Computed values

## Sc2TiSiO7 (Cm), (010) facet, 8.8 Å thin film
MACE-MPA-0 (machine-learned potential) results
E_surf: 1.27 J/m2

## TaV3Zr4C4N4 (P3m1)
SevenNet-l3i5 (machine-learned potential) results
incompressibility: 245 GPa

## In4CN3 (Pm-3m), neutral N_i defect, calculated in a cell of 32 atoms
PBEsol results
largest displacement magnitude among host-lattice atoms: 0.559 Å

## ZrCrCN (P3m1), (11-20) facet, 6.0 Å thin film
PBEsol results
N(E) within ~0.2 eV of E_F: 0.673 states/eV per atom
spin polarization near E_F: 8.55 %
largest local spin magnetic moment μ_spin: 0.506 μB

## ordered CdS0.25Se0.5Te0.25 (P3m1), neutral v_Se defect (site 2 of 2), calculated in a cell of 32 atoms
PBEsol results
computed width of the largest electronic gap close to E_F: 0.573 eV
computed gap between the highest occupied and lowest unoccupied levels: 0.573 eV

## MoReS4 (Cm), freestanding sheet, 1L
PET-OMat-S (machine-learned potential) results
remark: doubtful: it includes the strain energy of another functional's geometry
heat of formation: -0.63 eV atom⁻¹

## HfTaSe3Te (Pm), Cl_Se defect (site 4 of 6), 1/12 substitution
r²SCAN+D3(BJ) results
substitution energy E_sub: -0.20 eV

## CdMn3Se4 (P3m1), Bi_Se defect (site 4 of 4), +2.4% equibiaxial strain parallel to (0001), Bi doping level 25%
PW91 results
total magnetic moment per cell: 14 μB
largest local spin magnetic moment μ_spin: 4.637 μB

## C15 TaV2 (Fd-3m), neutral V vacancy, 24-atom cell, Ta-rich
r2SCAN results
formation enthalpy: 2.61 eV

## ordered Mg0.5Zn0.5O (Cm), neutral v_O defect (site 2 of 6), calculated in a cell of 36 atoms
PBEsol results
avg. 1NN radial relaxation around the defect (+ outward, − inward): -0.044 Å
largest displacement magnitude among host-lattice atoms: 0.289 Å

## W2MoS3Se3 (Cm), sheet, 1 layer
HSE06@PBE results
remark: doubtful
VBM depth below vacuum: 5.71 eV

## Si2CGe (Pmc2_1)
PBE results
N(E) within ~0.4 eV of E_F: 0.104 states/eV per atom

## hexagonal close-packed Mg, (10-10) facet, 5.5 Å thin film
PBE+D3(BJ) results
remark: doubtful: it includes the strain energy of another functional's geometry
E_surf: 0.83 J/m2
measured: Mg (P63/mmc): mean surface energy 0.79 J/m²

## RuNi (R-3m), (10-10) facet, 6.0 Å thin film
LDA results
N(E) within ~0.2 eV of E_F: 1.837 states/eV per atom

## Sc2AlN3 (Immm), Sn_Sc defect, 1/10 substitution
PBE results
unit-cell parameter a: 3.084 Å
b: 4.469 Å
cell length c: 9.268 Å
average distance from the dopant site to its 6 nearest neighbors: 2.218 Å
relative variation of the volume per atom: 0.361 %

## CoAuTl2Al2 (R-3m)
PBEsol results
computed VBM–CBM gap: 0.00 eV